Simulation summary

According to RPBE at r2SCAN's lattice, a substitutional As dopant adjacent to a substitutional B dopant in c-Si (charge 0, C3v symmetry, local vibrational mode: the highest of 2, 2-fold degenerate) has an ω_harm (64-site cell, 1 k-point) of 628 cm⁻¹. According to rev-vdW-DF2, the band of the O-H stretch of hydrogen-bonded OH bonded to Si (the 3rd highest in wavenumber of 3 such; one mode per cell) at the reacting site before the step O-H* + SiMe3Cl → O-SiMe3* + HCl on amorphous SiO2 with 4.1 OH per nm² (1.5 nm² cell) (remark: such values missed their lab check in r2SCAN+rVV10; one small patch, and a learned potential made the glass) has a wave number (harmonic) of 3372 cm⁻¹.